| compound | symmetry | method | permittivity at 633 nm (ε1) | permittivity at 633 nm (ε2) |
|---|---|---|---|---|
| Pd6Pt5Sn | Cmmm, no. 65 | r²SCAN | -16 | 20 |
| Mg7InGa5 | Imm2, no. 44 | r²SCAN | -32 | 19 |
| Y2ZnIn | P4/mmm | r²SCAN | -0.07 | 24 |
| NbMo3B4 | Amm2, no. 38 | r²SCAN | -2.1 | 19 |
| La2Ni3CuSn4 | P-4m2 | r²SCAN | 2.1 | 13 |
| Mg6PdCd2 | P-62m, no. 189 | r²SCAN | -24 | 22 |
| BaPtGaAl2 | I4mm | r²SCAN | -7.7 | 19 |
| TaGa3 | Imm2, no. 44 | r²SCAN | 6.2 | 24 |
| TiFeRh4Zn2 | P4/mmm, no. 123 | r²SCAN | 9.3 | 28 |
| Ag2Zn5Ga5 | C2/m, no. 12 | r²SCAN | -36 | 31 |
| CaCuAs2 | Cmcm | r²SCAN | 0.41 | 7.7 |
| Mg8PdZn2 | C2/m | r²SCAN | -27 | 21 |
| Y6CuAu5 | Cmmm, no. 65 | r²SCAN | -3.4 | 5.3 |
| LaHfPd2 | R-3m, no. 166 | r²SCAN | -4.4 | 18 |
| Y2NiAu3Al4 | P-4m2 | r²SCAN | -5.5 | 11 |
| HfRhGe2 | Pbam, no. 55 | r²SCAN | 7.8 | 19 |
| CuAu7Al2 | I4/mmm, no. 139 | r²SCAN | -18 | 7.1 |
| Sc5Pd4Cu | P4/mmm | r²SCAN | -4.6 | 5.3 |
| HfTiC2 | R-3m | r²SCAN | 4.8 | 16 |
| Y8ZnAs3Te4 | R-3m, no. 166 | r2SCAN+rVV10 | 4.4 | 4.7 |
| Mg2Pd5Sb2 | P4/mmm, no. 123 | r²SCAN | -11 | 16 |
| Pt3Ag7 | Amm2 | r²SCAN | -8.0 | 18 |
| Mg3NiAu4 | P4/mmm, no. 123 | r²SCAN | -18 | 19 |
| TaNb3Ni2 | Fmm2 | r²SCAN | -6.0 | 27 |